Computed values

We ran PBEsol on Al2BP3 in Imm2 and found that its ΔH_f is -0.37 eV per atom.